According to PET-OMat-S (machine-learned potential), YReRu2Si2 (Cmmm) has a ΔEf of -0.50 eV per atom.
According to PBE+D3(BJ), ordered GaSe0.5S0.5 (P-6m2, no. 187) (P-6m2 order with 0% unlike pairs) has a ΔEf of -0.64 eV per atom.
At the BLYP level, ordered HgS0.5Se0.5 (P4/mmm, no. 123) (remark: doubtful: it includes the strain energy of another functional's geometry) shows a ΔEf of -0.14 eV per atom.
According to PBE+U, Na4Cu3FeF12 (Amm2, no. 38) has a ΔEf of -2.38 eV per atom.